First-principles data

RPBE//r2SCAN+rVV10 run on otherwise H-passivated Si(110) surface, reaction Si2H5* + H* → SiH2* + SiH4(g) (elimination from an adsorbed fragment; the group's SiH3 leaves with the other site's H, and its Si atom bonds to that site) at two bonded surface atoms (Si-Si2H5 and Si-H), periodic cell with a 1.25 nm² cross section (remark: not checked against measurements; a lower path may exist) finished: activation energy = 2.87 eV, ΔE‡_rev (adsorbed products → TS) = 1.53 eV
ωB97M-V/SMD//B3LYP-D4 run on aqueous-phase reaction in which peroxyacetic acid oxidizes the Ge-Ge bond of the germanium model cluster Ge(GeH₃)₂(OH)-GeH₃, single-step oxidation in 1 M etchant, 3 extra water molecules treated explicitly (remark: this method missed its lab check; the change with temperature is unreliable; B3LYP-D4 and ωB97M-V disagree, so the saddle may be misplaced; probably too high, as this functional overestimates saddles with a long O-O bond; ωB97M-V's barriers for Ge and SiGe are far above those from measured etch rates) finished: Gibbs free energy barrier at 80 °C (largest rise from the reactants or any preceding minimum) = 142.5 kJ/mol, decadic logarithm of the Eyring–Polanyi rate per bond in s⁻¹ at 80 °C with etchant at 1 mol dm⁻³ = -8.2
LAK run on interstitial O in a stack of amorphous Al2O3 between W(110) electrodes with 6.2 more O per nm², 1.3 Å from the electrode's outer plane at interface 2, 8.8×10¹³ per cm² (remark: one site in one model; unstable Bader basins) finished: Bader electron transfer from the defect to the electrode = -1.16, charge state of the O atom by Bader charge partitioning = -1.39 e
HSE06 on r2SCAN geometries run on BN (F-43m), slip by 1/6[11-2] on (111), in the glide set, under 2% tensile biaxial strain in the plane (remark: not checked against measurements) finished: γ_usf with in-plane atomic positions held fixed and relaxation along the plane normal = 3158 mJ/m², GSFE at full slip (normal relaxation only) = 260 mJ/m²
HSE06 run on NiAs-type PtSb (No. 194), after r2SCAN structural relaxation finished: ballistic conductance per unit area across the (0001) plane = 0.704 ×10¹⁵ S/m², ballistic conductance per unit area across the (101̄0) plane = 0.675 ×10¹⁵ S/m², ballistic conductance per unit area across the (112̄0) plane = 0.685 ×10¹⁵ S/m², ballistic conductance per unit area across the (101̄1) plane = 0.671 ×10¹⁵ S/m²
PBEsol run on Ta substituting for Ti at the (011) twin boundary in C54 TiSi2, one solute atom per 1.13 nm², with a the shortest axis and c the longest (remark: not checked against measurements) finished: segregation energy at the most stable site, relative to a substitutional site in bulk TiSi₂ (negative = favorable segregation) = 0.07 eV
rev-vdW-DF2 run on the reaction SiHCl* → SiH* + Cl* on Mo/Si-terminated tetragonal MoSi2(110) finished: dTS(Si-Cl), breaking bond = 2.56 angstrom, magnitude of the imaginary vibrational wavenumber at the saddle point, slab kept rigid = 44 cm⁻¹, net adsorbate charge at the transition state from Bader analysis = -0.61 e, zero-point energy correction to the forward activation energy = 0.01 eV
B2GP-PLYP-D3(BJ)//ωB97X-D3(BJ) run on gaseous TiF3(NMe2), name: (dimethylamido)trifluorotitanium (remark: not checked against measurements) finished: vertical ionization energy = 9.53 eV, IE_ad = 8.88 eV, E(neutral) − E(anion) with both at the neutral equilibrium geometry = 0.14 eV, adiabatic electron affinity Eea = 1.01 eV, VDE (anion) = 1.62 eV
PBE0-D3(BJ)//ωB97X-D3(BJ) run on electron-impact cracking of NbBr₂ gas to NbBr⁺ + Br + 2e⁻ (remark: not checked against measurements) finished: thermochemical onset at 0 K = 11.47 eV
harmonic transition-state theory on RPBE//rev-vdW-DF2 run on the reaction iPr-amd* + NH3* → HiPr-amd* + NH2* on Co(0001), HiPr-amd: N,N'-diisopropylacetamidine, iPr-amd: N,N'-diisopropylacetamidinate finished: base-10 logarithm of the per-site forward rate constant in s⁻¹ at 200 °C and unit coverages = -1.3, base-10 logarithm of the per-site forward rate constant in s⁻¹ at 300 °C and unit coverages = 1.0, base-10 logarithm of the per-site forward rate constant in s⁻¹ at 400 °C and unit coverages = 2.6, log₁₀(k_−1/s⁻¹), reverse step, per site with θ = 1 for each reacting adsorbate, T = 300 °C = 8.4
rev-vdW-DF2 run on SiF₂I₂ on MnP-type RhSi(011), Si-terminated, in the b < a < c axis setting finished: ΔE_ZPE upon adsorption = 0.01 eV, net QTAIM charge on the adsorbate = 0.06 e, ΔΦ (after minus before adsorption) at one adsorbate per 1.58 nm² = -0.16 eV, largest harmonic frequency of the adsorbed species = 909 cm⁻¹
r2SCAN+rVV10//rev-vdW-DF2 run on conversion of the ring species cyclo[CH₂CH₂CH₂CH₂CH]* to cyclo[CH₂CH₂CH₂CHCH]* with release of H* onto W(110) (remark: the same calculation in rev-vdW-DF2 missed its lab check) finished: activation energy from the adsorbed reactant = 0.22 eV